Simulation summary

According to r2SCAN meta-GGA, TaSi2(10-10)/Si(001) contact with P dopant atoms on interfacial Si sites (areal density 0.56 × 10¹⁴ cm⁻²) (remark: an idealized interface; this method failed its lab check) has a shift of the electron barrier (doped less clean) of 0.00 eV.
According to HSE06 hybrid DFT, Te substituting for Ge or Si at the CoSi2(001)/Si0.5Ge0.5(001) interface (areal density 1.62 × 10¹⁴ cm⁻²) (remark: a lone dopant may differ; an idealized interface; the same calculation in r2SCAN failed its lab check) has a shift of the electron barrier (doped less clean) of -0.12 eV.
At the r2SCAN meta-GGA level, F substituting for O at the Pt(110)/β-Ga2O3(100) interface (areal density 1.89 × 10¹⁴ cm⁻²) (remark: a lone dopant may differ; an idealized interface; this method failed its lab check on Si and Ge) shows a shift of the electron barrier (doped less clean) of -0.35 eV.
At the r2SCAN meta-GGA level, P substituting for Ge or Si at the C49-TiSi2(010)/Si0.5Ge0.5(001) interface (areal density 1.62 × 10¹⁴ cm⁻²) (remark: an idealized interface; this method failed its lab check) shows a shift of the electron barrier (doped less clean) of 0.07 eV.
According to r2SCAN meta-GGA, interfacial Cl interstitial in C54-TiSi2(311) on Si(111) (areal density 0.43 × 10¹⁴ cm⁻²) (remark: another sort of site lies lower; an idealized interface; this method failed its lab check) has a shift of the electron barrier (doped less clean) of 0.02 eV.
According to r2SCAN meta-GGA, WSi2(110)/Si(001) contact with Sb dopant atoms on interfacial Si sites (areal density 0.56 × 10¹⁴ cm⁻²) (remark: a nearly equal site gives another shift; an idealized interface; this method failed its lab check) has a shift of the electron barrier (doped less clean) of -0.06 eV.
According to r2SCAN meta-GGA, Pt in place of Ti at the interface of Ti5Si3(10-11) on Si(001) (0.56×10¹⁴ per cm²) (remark: another sort of site lies lower; a nearly equal site gives another shift; an idealized interface; this method failed its lab check) has a shift of the electron barrier (doped less clean) of 0.07 eV.
According to r2SCAN meta-GGA, TiSi(010)/Si(110) contact with Sb dopant atoms on interfacial Si sites (areal density 0.8 × 10¹⁴ cm⁻²) (remark: an idealized interface; this method failed its lab check) has a shift of the electron barrier (doped less clean) of 0.00 eV.
According to r2SCAN meta-GGA, H_i at the Pt(311)/GaN(10-10) interface (areal density 2.02 × 10¹⁴ cm⁻²) (remark: a lone dopant may differ; an idealized interface; this method failed its lab check on Si and Ge) has a shift of the electron barrier (doped less clean) of -0.12 eV.
According to r2SCAN meta-GGA, NiSi(010)/Si(001) contact with Sb dopant atoms on interfacial Si sites (areal density 1.69 × 10¹⁴ cm⁻²) (remark: an idealized interface; this method failed its lab check) has a shift of the electron barrier (doped less clean) of -0.22 eV.
At the r2SCAN meta-GGA level, interfacial La_Ti in the C49-TiSi2(021)/Si(110) contact (areal density 0.6 × 10¹⁴ cm⁻²) (remark: an idealized interface; this method failed its lab check) shows a shift of the electron barrier (doped less clean) of -0.02 eV.
At the r2SCAN meta-GGA level, interstitial F at the NiSi(001)/Si(001) interface (areal density 0.56 × 10¹⁴ cm⁻²) (remark: another sort of site lies lower; a nearly equal site gives another shift; an idealized interface; this method failed its lab check) shows a shift of the electron barrier (doped less clean) of 0.02 eV.
At the r2SCAN meta-GGA level, TiN(111)/GaN(10-10) contact with Si_Ga at the interface (areal density 0.76 × 10¹⁴ cm⁻²) (remark: another sort of site lies lower; an idealized interface; this method failed its lab check on Si and Ge) shows a shift of the electron barrier (doped less clean) of -0.05 eV.
At the HSE06 hybrid DFT level, Pd/GaN junction, Pd(001) on GaN(0001), with In_Ga at the interface (areal density 1.42 × 10¹⁴ cm⁻²) (remark: a coarse k-mesh; an idealized interface; the same calculation in r2SCAN failed its lab check on Si and Ge) shows a shift of the electron barrier (doped less clean) of 0.13 eV.
At the r2SCAN meta-GGA level, Hf in place of Ga at the interface of Au(001) on β-Ga2O3(100) (2.83×10¹⁴ per cm²) (remark: the Fermi level reaches a band edge; a lone dopant may differ; an idealized interface; this method failed its lab check on Si and Ge) shows a shift of the electron barrier (doped less clean) of -0.16 eV.
According to r2SCAN meta-GGA, TiSi(111)/Si(001) contact with Al dopant atoms on interfacial Si sites (areal density 1.12 × 10¹⁴ cm⁻²) (remark: an idealized interface; this method failed its lab check) has a shift of the electron barrier (doped less clean) of 0.03 eV.